Formula & Symmetry & System & Functional & Remark & Result & lab value \\
\hline
rhombohedral Ca$_{3}$MoO$_{6}$ & No. 148 & - & DFT-r2SCAN & - & bulk modulus 117 GPa & - \\
monoclinic Ga$_{3}$SiCN$_{3}$ & No. 6 & - & the study of doping limits (r2SCAN, against HSE06's band edges) & - & n-type doping limit below the conduction-band bottom 0.93 eV; p-type doping limit above the valence-band top 2.14 eV; higher doping limit 2.14 eV & - \\
monoclinic Rb$_{2}$Mo$_{3}$O$_{10}$ & No. 15 & - & DFT-r2SCAN & - & formation energy -2.21 eV/atom & - \\
wurtzite ZnO & - & - & r2SCANh & - & calculated least direct gap 2.15 eV; density 5.75 g/cm³; energy above competing phases -995 meV/atom & band gap = 3.37 eV (300 K), density = 5.6 g/cm³ (zincite) \\
cubic GaSb & - & - & r2SCAN+rVV10 & - & bulk modulus 56 GPa & bulk modulus = 57 GPa (zincblende) \\
triclinic Cu$_{2}$HgSiTe$_{2}$Se$_{2}$(100) surface & No. 1 & - & DFT-r2SCAN & - & surface energy 0.29 J/m2 & - \\
tetragonal ZrTiAs & No. 139 & - & r2SCAN+rVV10 & - & net magnetic moment 0.00 μB/atom & - \\
trigonal ordered EuIn$_{1.5}$Al$_{0.5}$(0001) surface & No. 156 & - & RPBE & on the Eu side of (0001), next to Al, Eu and In & energy of N2's fragments side by side in RPBE 1.14 eV & - \\
trigonal ordered In$_{0.5}$Ga$_{0.5}$Se$_{0.5}$S$_{0.5}$ & No. 164 & - & r2SCAN+rVV10 & - & shear modulus 18 GPa; Young's modulus 46 GPa & - \\
rhombohedral NiMn$_{3}$O$_{8}$ & No. 166 & - & r2SCAN+U+rVV10 & - & volume 10.3 Å³/atom & - \\
GGG (Gd$_{3}$Ga$_{5}$O$_{12}$) & - & copper interstitial (Cu$_{i}$) & DFT-r2SCAN & - & volume that one added Cu atom takes up 20.4 Å³; change of the cell's net moment with one Cu atom added 0.93 μB & - \\
monoclinic ordered Ba$_{1.5}$Sr$_{0.5}$MgSi$_{2}$O$_{7}$ & No. 8 & - & r2SCAN+rVV10 & - & net magnetic moment 0.00 μB/atom & - \\